Al(N(CH3)2)3 adsorbed on Al-terminated θ-CuAl2(001) precovered with 3.8 N(CH3)2 per nm², in-plane cell area 1.83 nm²
functional: rev-vdW-DF2
remark: the surface itself rearranges; the layer rearranges into a higher form than its reference, and a lower one may exist
nearest-neighbor distance from adsorbate Al to surface Al: 2.59 angstrom
closest N(ads)–Al(surf) contact: 2.03 angstrom
max. Al-N bond length (adsorbate): 1.95 angstrom
max. C-N bond length (adsorbate): 1.48 angstrom

AlH(CH3) adsorbed on Al-terminated RuAl(100) precovered with 2.5 ethylcyclopentadienyl (EtCp) per nm², in-plane cell area 1.61 nm²
functional: rev-vdW-DF2
remark: the layer rearranges into a higher form than its reference, and a lower one may exist; the search may have missed a lower arrangement of the layer
nearest-neighbor distance from adsorbate Al to surface Al: 2.56 angstrom
closest Al(ads)–Ru(surf) contact: 2.60 angstrom
closest H(ads)–Al(surf) contact: 1.74 angstrom
r(Al–C) within the adsorbate: 2.03 angstrom
r(C–H) within the adsorbate: 1.10 angstrom
r(Al–H) within the adsorbate: 1.76 angstrom